DFT results

According to DFT-r2SCAN, Zr2Se2S (C2/m) (remark: metallic, and in good metals electrons carry most of the heat) has a bulk/shear modulus ratio of 1.76, a longitudinal sound velocity vL of 4.95 km s⁻¹, a transverse acoustic velocity of 2.81 km s⁻¹, a Debye-averaged speed of sound of 3.12 km s⁻¹, a Debye temperature of 331 K and a minimum lattice thermal conductivity of 0.74 W/m·K. At the r2SCAN+rVV10 level, Rb₂KUTe₄ (P2/m) shows a mean Bader basin volume V_Bader of Rb of 31.2 Å³, a mean Bader basin volume V_Bader of K of 21.5 Å³, a mean Bader basin volume V_Bader of U of 22.7 Å³ and a mean Bader basin volume V_Bader of Te of 53.8 Å³. According to DFT-r2SCAN, Gd2MgTiO6 (P21/c) has a minimum titanium–oxygen bond distance d_min of 1.95 Å, a minimum magnesium–oxygen bond distance d_min of 2.06 Å and a minimum gadolinium–oxygen bond distance d_min of 2.27 Å. At the DFT-r2SCAN level, Sn-119 Mossbauer data on Na₃Ag₂Sn₄ (C2/m) shows a mean isomer shift δ with respect to CaSnO₃ or SnO₂ of 2.09 mm/s. At the DFT-r2SCAN level, Fe4CoIr5 (Pmmm) shows a density of states at the Fermi energy of 0.48 per eV per atom. According to DFT-r2SCAN, the 155Gd Mössbauer spectrum of GdPd2O4 (I41/a) has a δ(Gd) relative to the SmPd₃ source of 0.52 mm/s, an eQV_zz(Gd) of 2.06 mm/s, an electric field gradient Vzz at Gd of 4.69 ×10²¹ V/m² and an EFG asymmetry parameter η at the Gd site of 0.00. According to DFT-r2SCAN, Sr₂NiSn₂ (C2/m) has an imaginary dielectric function ε2 (interband only) at 0.5 eV of 26, an imaginary dielectric function ε2 (interband only) at 0.75 eV of 17, an imaginary dielectric function ε2 (interband only) at 1 eV of 17, an imaginary dielectric function ε2 (interband only) at 1.25 eV of 14, an imaginary dielectric function ε2 (interband only) at 1.5 eV of 14 and an imaginary dielectric function ε2 (interband only) at 2 eV of 14. At the DFT-r2SCAN level, SrPdCu₄ (P6̄m2) shows a B0 of 100 GPa. At the DFT-r2SCAN level, Hf₃Au₄ (I4/mmm) shows a shear modulus μ of 66.4 GPa, a modulus of elasticity of 175 GPa, a Poisson's ratio ν of 0.32, a ρ_calc of 16.6 g/cm^3, a bulk modulus B of 161 GPa and a universal elastic anisotropy index of 1.1. According to r2SCAN+rVV10, Ag₃VSe₃S (R3m) has an in-plane (ab) electron effective mass of 5.4 mₑ and an effective mass of electrons along the crystallographic c axis of 5.0 mₑ. According to r2SCAN+rVV10, Au₂Bi₂Sb (R3̄m) has an unscreened plasma frequency of 8.19 eV, an rms Fermi velocity ⟨v_F²⟩^(1/2) of 11.2 ×10⁵ m/s, a λ × ρ0 of 8.69 ×10⁻¹⁶ Ω m², a min. plasma freq. of 7.88 eV, a max. plasma freq. of 8.78 eV and a resistivity–mean free path product along the best axis of 8.03 ×10⁻¹⁶ Ω m². According to DFT-r2SCAN, Sc₄Cr₂In₃C₃ (C2/c) has a mean Bader charge on scandium atoms of 1.60 e, a mean Bader charge on chromium atoms of 0.92 e, a mean Bader charge on indium atoms of -0.76 e and a mean Bader charge on carbon atoms of -1.98 e. At the DFT-r2SCAN level, Sc₂WRu₅Si₂ (P4/mbm) (remark: metallic, and in good metals electrons carry most of the heat) shows a bulk/shear modulus ratio of 1.91, a longitudinal sound velocity vL of 6.48 km s⁻¹, a transverse acoustic velocity of 3.60 km s⁻¹, a Debye-averaged speed of sound of 4.01 km s⁻¹, a Debye temperature of 483 K and a minimum lattice thermal conductivity of 1.2 W/m·K. At the DFT-r2SCAN level, CeCdSn₂ (P4/mmm) shows an E_f of -0.5 eV per atom. According to DFT-r2SCAN, Na₃Np₂HfS₆ (C2/m) has an E_f of -1.8 eV per atom. At the DFT-r2SCAN level, Mg₂Pd₃Si₂ (R3m) shows a colour parameter L* of 84, a CIE a* of -7, a b* of 42 and a chroma (C*ab) of 43.